First-principles data

At the HSE06 level, rhombohedral MgZn4Se2Te3 (R3m) (+1% uniaxial strain along [1-100]) shows a lattice constant a of 4.283 Å, a lattice constant c of 52.43 Å, a density of 4.977 g/cm³, a mean distance to the nearest neighbour of 2.572 Å, a shortest distance from Mg to its first shell of neighbours of 2.713 Å and a longest distance from Mg to its first shell of neighbours of 2.794 Å.
According to r²SCAN+SOC, rhombohedral Ga4BP4Sb (R3m) (at 12 GPa) has a volume of 18 Å³/atom.
In the lab, PbTe (Fm-3m) shows a band gap of 0.31 eV (direct). At the PBEsol0 level, hexagonal lead telluride (P6_3/mmc) shows a computed band gap of 0.9 eV.
According to DSH, monoclinic H2Ba2SOI2 (Cm) has a computed band gap of 5.4 eV.
At the LDA level, trigonal KCu3Se2 (P-3m1) (remark: doubtful: it relaxed to a cell whose proportions differ from the given one's by over 8%) shows a mean electron effective mass of 0.41 m_e.
According to BEEF-vdW, trigonal Pd2AuIn3 (P-3m1) has a density of states within about 0.2 eV of the Fermi level of 0.275 states/eV per atom.
At the HSE06 level, trigonal InAl2PAs2 (P3m1) (-1% uniaxial strain along [0001]) shows a computed band gap of 1.6 eV.
At the Hartree-Fock level, tetragonal AgNaCdSiS4 (I-4) shows an elastic constant C33 of 62.77 GPa, an elastic constant C44 of 15.95 GPa, a Poisson's ratio (Hill average) of 0.325, a longitudinal speed of sound in a polycrystal of 4.473 km/s, a transverse speed of sound in a polycrystal of 2.277 km/s and an elastic Debye temperature of 258.1 K.
According to HSE06, high-temperature Ru2Ge3 (at 12 GPa) has a change in volume of -5.382 %.
According to PBEsol, orthorhombic CuSn4 (Ccce) (-1% uniaxial strain along [010]) has a density of states within about 0.2 eV of the Fermi level of 0.437 states/eV per atom and a uniaxial stress, positive in tension of -0.743 GPa.
At the PBEsol level, rhombohedral InGa4P2As3 (R3m) (+1.2% biaxial strain in the (0001) plane) shows a volume of 23 Å³/atom.
According to LDA, cubic BaSrAuP (F-43m) has a volume of 27 Å³/atom.
At the r²SCAN level, cubic MgTiIrGa (F-43m) (+1% uniaxial strain along [111]) shows an energy relative to the unstrained cell of 1.187 meV/atom and a uniaxial stress, positive in tension of 2.683 GPa.
At the HSE06 level, cubic La4Se3S (Pm-3m) (remark: doubtful: the k-mesh, or the interpolation on it, may be too coarse) shows a density of states within about 0.2 eV of the Fermi level of 0.598 states/eV per atom.
According to LDA, Cu2TlGaSe4 (I-4) has a volume of 23 Å³/atom.
According to rVV10, trigonal HfTi4S3Se7 (P3m1) has a volume of 22 Å³/atom.